Simulation summary

| Crystal | Space group | System | Method | Remark | EA [eV] | observed |
|---|---|---|---|---|---|---|
| cubic lithium iodide | - | (110) facet, 6.3 Å thick | DFT (r2SCAN) | - | 1.89 | LiI (Fm-3m): electron affinity 1.4 eV |
| WSSe | Pm | two-dimensional (2D) nanosheet, 1L | DFT (LDA) | - | 4.16 | - |
| K2CaSn2S4 | C2/m | (100) surface, 6.5 Å film | TM | - | 2.39 | - |
| Ga₅P₂As₂Sb | C2 | (100) facet, 8.9 Å thick | PBEsol+D3(BJ) | - | 3.82 | - |
| KGeTe₃ | P1̄ | (001) facet, 19.6 Å thick | DFT-PBEsol | - | 3.38 | - |
| alpha-quartz germanium dioxide | P3₁21 | (101̄1) facet, 10.3 Å thick | EV93 | - | 5.82 | - |
| CsNiBr₃ (cesium nickel bromide) | P6₃/mmc | (112̄0) facet, 14.8 Å thick | hybrid DFT (HSE06) | - | 3.50 | - |
| As₂O₃ (arsenic trioxide) | P2₁ | two-dimensional (2D) nanosheet, 2-layer slab | HSE12 | - | 1.65 | - |
| W₂S₃Se | P2₁/m | two-dimensional (2D) nanosheet, 1L | rev-vdW-DF2 | doubtful | 4.14 | - |
| Sn5S6Se4 | - | sheet | EV93 | - | 4.61 | - |
| HfCu₂SSe₂ | C2/m | (001) facet, 13.3 Å thick | r²SCAN+D3(BJ) | - | 3.74 | - |
| BiScS₂ | C2/c | (010) facet, 5.5 Å thick | r²SCAN+SOC | - | 4.15 | - |
| HfAg₂Cl₆ | P3̄1m | two-dimensional (2D) nanosheet, 2-layer slab | optB88-vdW | - | 4.53 | - |
| CsGaBr₄ (cesium tetrabromogallate) | Pnma | (100) facet, 12.2 Å thick | AM05 | - | 3.23 | - |
| Y₂Te₃ (yttrium(III) telluride) | Fddd | (001) facet, 19.3 Å thick | WC | - | 4.16 | - |
| Ag₂RaSiSe₄ | I222 | (001) facet, 4.2 Å thick | HLE16 | - | 3.68 | - |
| CdAg₂SiTe₄ | I4̄2m | (100) facet, 15.7 Å thick | MS-PBEl | - | 4.39 | - |
| BiCoRbCl₆ | P312 | (112̄0) facet, 10.0 Å thick | hybrid DFT (HSE06) | - | 3.62 | - |
| Al₆PAs₅ | C2 | (100) facet, 6.0 Å thick | hybrid DFT (HSE06) | - | 4.90 | - |
| Ge₂STe | P2₁/m | (100) facet, 5.8 Å thick | TASK | doubtful: the cell's symmetry or starting geometry may have kept it from a lower structure | 2.85 | - |
| CsHSe | R3m | (112̄0) facet, 8.4 Å thick | DFT (LDA) | - | 1.55 | - |
| Zn₂MgO₃ | Cc | (010) facet, 4.8 Å thick | DFT-PBEsol | - | 3.56 | - |
| Al₂GaIn₂Sb₅ | I4̄m2 | (100) facet, 8.9 Å thick | MS0 | - | 4.00 | - |
| VCrRbCl₆ | - | (112̄0) slab, ~9 Å thick, outermost Cl replaced by I | hybrid DFT (HSE06) | - | 5.38 | - |
| Mg₂SeTe | P4/mmm | (110) facet, 8.6 Å thick | HSEsol | - | 3.92 | - |
| CdK₂O₂ | Pbcn | (010) facet, 12.3 Å thick | hybrid DFT (HSE06) | - | 1.96 | - |
| Cd₃PbS₄ | Cm | (010) facet, 10.5 Å thick | N12 | - | 3.44 | - |
| Ti₃ZrSe₈ | R3̄m | two-dimensional (2D) nanosheet, 1L | HSE06+D3(BJ) | doubtful | 5.21 | - |
| MgI₂ (magnesium iodide) | R3̄m | two-dimensional (2D) nanosheet, 1L | optB86b-vdW | - | 2.85 | - |
| In2Ga2Se3Te | Pm | sheet, 1 layer | r²SCAN+D3(BJ)-ATM | doubtful | 4.33 | - |
| TlAsS2 | P-1 | sheet, 2 layers | SG4 | - | 3.46 | - |
| Sb₆SeTe₈ | - | two-dimensional (2D) nanosheet | HSE12 | - | 4.28 | - |